COH adsorbed on Al-terminated D023-ZrAl₃(110); RPBE//rev-vdW-DF2 (remark: the same calculation in rev-vdW-DF2 missed its lab check); formation energy E_f with respect to gaseous CH₄, H₂O and H₂ 3.03 eV
CoCl adsorbed on (110)-oriented, Al/Co-terminated CoAl after prior adsorption of 5.5 C₂H₅ per nm², slab area 0.91 × 10⁻¹⁴ cm² per cell; rev-vdW-DF2 (remark: this method missed its lab check on clean surfaces; the program warned about an electronic state; the search may have missed a lower arrangement of the layer); formation energy referenced to solid Co and gas-phase HCl and H₂ -0.35 eV; E_ads − E_ads(clean surface), positive if weaker 0.19 eV
CHCHCHCHCHC* on Al/Ru-terminated RuAl(110); r2SCAN+rVV10//rev-vdW-DF2 (remark: the same calculation in rev-vdW-DF2 missed its lab check; the slab's lower magnetic state isn't used); formation energy with CH₄(g) and H₂(g) as reference states 6.00 eV
interstitial N near the interface of amorphous HfO2 on amorphous InGaZn4O7, 0.6 Å into the amorphous HfO2 from interface 2, bonded to 3 O at charge +5, bonded to 1 Hf + 1 In + 1 O + 1 Zn at charge -1, Fermi level at the VBM of amorphous InGaZn4O7, against N2 molecules; DFT-HSE06 (remark: one site in one model; includes a wider rearrangement of the stack; not converged with the cell's size; its depth differs with its charge; not checked against measurements); formation energy (q = +5) -5.98 eV; formation energy (q = +4) -4.76 eV; formation energy (q = +3) -3.30 eV
CH₂NH₂ adspecies on the Al termination of Ni₂Al₃(101̄1); r2SCAN+rVV10//rev-vdW-DF2 (remark: the same calculation in rev-vdW-DF2 missed its lab check); formation energy E_f with respect to gaseous CH₄, NH₃ and H₂ -0.30 eV
interstitial O near the interface of Al2O3 on GaN(0001), 5.9 Å into the GaN from interface 1, the Ga face, (0001), of GaN against Al2O3, bonded to 4 Ga at charge +2, bonded to 3 Ga + 1 N at charge 0, Fermi level at the VBM of GaN, against O2 molecules; DFT-r2SCAN (remark: one site in one model; includes a wider rearrangement of the stack; the defect moves or rebonds away from this site; not checked against measurements); formation energy (q = +2) -0.32 eV; formation energy (q = +1) 0.67 eV
SiHI2 adsorbed on Ru/Si-terminated CsCl-type RuSi(110) precovered with 2.1 tmm per nm², 0.97 nm² cell, tmm: trimethylenemethane; r2SCAN+rVV10//rev-vdW-DF2 (remark: the same calculation in rev-vdW-DF2 missed its lab check on clean surfaces); formation energy E_f with respect to gaseous HI, SiH₄ and H₂ -3.62 eV; E_ads − E_ads(clean surface), positive if weaker 0.03 eV
an O vacancy near the interface of amorphous La2O3 on amorphous HfO2, 3.5 Å into the amorphous La2O3 from interface 1, at a site bonded to 4 La, Fermi level at the VBM of amorphous La2O3, against O2 molecules; DFT-HSE06 (remark: one site in one model; a lower electronic state wasn't relaxed; includes a wider rearrangement of the stack; not converged with the cell's size; not checked against measurements); formation energy (q = -2) 14.77 eV
interstitial Cl in amorphous InGaZnO4 of low density (4.75 g/cm³), at a site where it rests at charge -1 as a chloride ion, with Cl bonded to Zn at 2.36 Å, In at 2.50 Å, Fermi level at the conduction band minimum, against ½Cl2; HISS (remark: a learned potential made the glass; not checked against measurements; one site in one model); defect formation energy, q = -1 -3.08 eV
N vacancy near the interface of SiO2 on Si3N4 (model 2), 4.9 Å into a-Si₃N₄ from interface 2, 3 Si neighbors (EF = E_VBM of a-Si₃N₄, μ set by N₂ molecules); DFT-r2SCAN (remark: one site in one model; not converged with the cell's size; not checked against measurements); formation energy (q = 0) 3.87 eV; formation energy (q = -2) 8.77 eV; formation energy (q = -3) 11.37 eV
near-interface N_O in an a-SiO₂/a-InGaZnO₄ stack, 5.5 Å into the amorphous SiO2 from interface 1, at a site bonded to 2 Si, Fermi level at the VBM of amorphous InGaZnO4, against N2 molecules and O2 molecules; DFT-r2SCAN (remark: one site in one model; not checked against measurements); formation energy (q = +1) 5.27 eV; formation energy (q = 0) 5.30 eV; formation energy (q = -1) 7.26 eV
substitutional Cl on the O site in amorphous In-Zn-O (In:Zn = 5:1), for EF at the conduction band minimum and ½Cl₂ and ½O₂ reservoirs, at the oxygen site formerly bound to indium at 2.10, 2.11 and 2.15 Å; HISS (remark: a learned potential made the glass; not checked against measurements; one site in one model; may include the glass's own relaxation; includes a lasting rearrangement of the glass); defect formation energy, q = +1 1.20 eV
H interstitial near the Si(001) interface with HfO₂, 7.9 Å into the Si from interface 2, the lower (001) face of Si against HfO2, bonded to 2 Si at charge +1, bonded to 1 Si at charge -1, Fermi level at the VBM of Si, against H2 molecules; DFT-r2SCAN (remark: one site in one model; not checked against measurements); formation energy (q = 0) 1.60 eV
Hf(CpH)Cl2 adsorbed on Hf/N-terminated HfN(100); rev-vdW-DF2 (remark: this method missed its lab check); reaction energy to form it from solid hafnium and gaseous CH₄, HCl and H₂ -0.52 eV
interface-adjacent H interstitial in the Al₂O₃/In₀.₅Ga₀.₅As(110) heterostructure, 6.0 Å into the amorphous Al2O3 from interface 2, the lower (110) face of In0.5Ga0.5As against Al2O3, bonded to 1 O at charge +1, bonded to 2 Al at charge -1, Fermi level at the VBM of In0.5Ga0.5As, against H2 molecules; DFT-HSE06 (remark: one site in one model; includes a wider rearrangement of the stack; its depth differs with its charge; not checked against measurements); formation energy (q = -1) 0.44 eV
CHC(O)CC(CH)O on Ir(100); optB88-vdW//rev-vdW-DF2 (remark: the same calculation in rev-vdW-DF2 missed its lab check); formation energy E_f with respect to gaseous CH₄, H₂O and H₂ 5.16 eV
near-interfacial O_i defect in an a-HfO₂/a-In₂O₃ stack, a-In₂O₃, 6.8 Å from interface 1, neighbours 1 In + 2 O at q = +2, 4 In at q = -2, EF = VBM of a-In₂O₃, μ from the O₂ molecule; DFT-r2SCAN (remark: one site in one model; includes a wider rearrangement of the stack; the defect moves or rebonds away from this site; not converged with the cell's size; its depth differs with its charge; not checked against measurements); formation energy (q = -1) 2.58 eV
cyclo[C(CHCH2)CHCHCHCH] adsorbed on Ni-terminated δ-Ni2Si(100) (axes b < a < c) precovered with 15.3 Si per nm², slab area 1.05 × 10⁻¹⁴ cm² per cell; r2SCAN+rVV10//rev-vdW-DF2 (remark: the same calculation in rev-vdW-DF2 missed its lab check on clean surfaces); formation energy with CH₄(g) and H₂(g) as reference states 8.02 eV; E_ads − E_ads(clean surface), positive if weaker 1.17 eV
near-interface interstitial H atom in the pseudomorphic Al₀.₂₅Ga₀.₇₅As-on-GaAs(001) stack, 5.7 Å into the GaAs from interface 1, bonded to 1 As + 1 Ga at charge +1, bonded to 1 Ga at charge -1, Fermi level at the VBM of GaAs, against H2 molecules; DFT-HSE06 (remark: one site in one model; its depth differs with its charge; not checked against measurements); formation energy (q = -1) 2.42 eV
WF adsorbed on Si-terminated tetragonal WSi2(112) precovered with 9.6 O per nm², 1.24 nm² cell; optB88-vdW//rev-vdW-DF2 (remark: the same calculation in rev-vdW-DF2 missed its lab check on clean surfaces; the surface itself rearranges; the layer rearranges into a lower form than its reference; an adsorbed state may be short-lived; the search may have missed a lower arrangement of the layer; may include a further rebuilding of the surface); formation energy referenced to solid W and gas-phase HF and H₂ -0.29 eV; E_ads − E_ads(clean surface), positive if weaker 0.59 eV
an O vacancy near the interface of HfO2 on GaAs(110), 0.8 Å into the amorphous HfO2 from interface 1, the upper (110) face of GaAs against HfO2, at a site bonded to 1 Ga + 2 Hf, Fermi level at the VBM of GaAs, against O2 molecules; DFT-r2SCAN (remark: one site in one model; not converged with the cell's size; not checked against measurements); formation energy (q = -1) 6.06 eV; formation energy (q = -2) 6.90 eV
near-interfacial H_i defect in an a-HfO₂/a-SiO₂ stack, depth of 1.8 Å in amorphous HfO₂ from interface 1, 1 O neighbor(s) in charge state +1, 2 Hf neighbor(s) in charge state -1, EF = E_VBM of a-HfO₂, referenced to molecular H₂; HISS (remark: one site in one model; not checked against measurements); formation energy (q = -1) 5.31 eV
O interstitial near the Si(001) interface with SiO₂, interface 1, 0.4 Å into the Si, coordinated by 2 Si in charge state +2 and 2 Si in charge state -2, Fermi level at the valence-band maximum of Si, relative to the O₂ molecule; DFT-r2SCAN (remark: one site in one model; the defect moves or rebonds away from this site; not checked against measurements); formation energy (q = 0) -3.88 eV
one Cl atom replacing one O atom in amorphous In-Ga-Zn oxide (In:Ga:Zn atomic ratio 3:1:1), O site originally coordinated by Ga (1.83 Å) and two In (2.07, 2.20 Å), EF at the CBM, referenced to ½Cl₂ and ½O₂; HSE06 (relaxed in HSE06) (remark: a learned potential made the glass; not checked against measurements; one site in one model; includes a lasting rearrangement of the glass); defect formation energy, q = +1 0.69 eV
HCO on ruthenium(101̄5) with a chd precoverage of 1.2 per nm², 1.69 nm² cell, chd: 1,3-cyclohexadiene; optB88-vdW//rev-vdW-DF2 (remark: the same calculation in rev-vdW-DF2 missed its lab check on clean surfaces); formation energy E_f with respect to gaseous CH₄, H₂O and H₂ 1.01 eV
missing arsenic atom near the interface of In₀.₅Al₀.₅As coherently grown on In₀.₅Ga₀.₅As(001), 3.7 Å into the In0.5Ga0.5As from interface 1, at a site bonded to 2 Ga + 2 In, Fermi level at the VBM of In0.5Ga0.5As, against grey As; DFT-HSE06 (remark: one site in one model; not checked against measurements); formation energy (q = +3) 2.68 eV; formation energy (q = +2) 2.68 eV; formation energy (q = +1) 2.10 eV; formation energy (q = 0) 2.88 eV; formation energy (q = -2) 4.76 eV
cyclo[C(CH3)(SiI)CHCHCHCH] adsorbed on Sc/Si-terminated ScSi(010) (axes c < a < b); optB88-vdW//rev-vdW-DF2 (remark: the same calculation in rev-vdW-DF2 missed its lab check; some starts fell apart, so it may be short-lived); ΔEf [CH₄(g)/SiH₄(g)/HI(g)/H₂(g) reference] 4.96 eV
substitutional N on the O site in amorphous In-Ga-O (In:Ga = 1:5), in place of an O atom that was bonded to Ga at 1.86 and 1.89 Å and In at 2.08 Å, Fermi level at the bottom of the conduction band, with 1/2 N₂ and 1/2 O₂ as references; HSE06 (relaxed in HSE06) (remark: a learned potential made the glass; not checked against measurements, and a related check on crystals missed; one site in one model; includes a lasting rearrangement of the glass); defect formation energy, q = +1 6.76 eV
near-interfacial oxygen vacancy in the HfSiO₄/Si(001) system, 4.0 Å into the amorphous HfSiO4 from interface 1, the upper (001) face of Si against HfSiO4, at a site bonded to 2 Hf + 1 Si, Fermi level at the VBM of Si, against O2 molecules; DFT-HSE06 (remark: one site in one model; not checked against measurements); formation energy (q = +1) 4.91 eV; formation energy (q = 0) 5.84 eV
SiI₂CH₃–MoSi₂(110) adsorption system (tetragonal substrate, molybdenum/silicon surface termination); optB88-vdW//rev-vdW-DF2 (remark: the same calculation in rev-vdW-DF2 missed its lab check); ΔEf [CH₄(g)/SiH₄(g)/HI(g)/H₂(g) reference] -3.78 eV
Sn on Si's site near the interface of pseudomorphic Si0.75Ge0.25 on Si(001), 2.0 Å into the Si from interface 1, at a site bonded to 4 Si, Fermi level at the VBM of Si0.75Ge0.25, against grey Sn and Si; DFT-r2SCAN (remark: one site in one model; not checked against measurements); formation energy (q = 0) 0.61 eV
an O vacancy near the interface of nitrided SiO2 on 4H-SiC(11-20), 0.6 Å into the amorphous SiO2 from interface 1, at a site bonded to 2 Si, Fermi level at the VBM of 4H-SiC, against O2 molecules; DFT-HSE06 (remark: one site in one model; not checked against measurements); formation energy (q = +2) 5.34 eV; formation energy (q = +1) 5.67 eV; formation energy (q = 0) 5.83 eV; formation energy (q = -1) 10.62 eV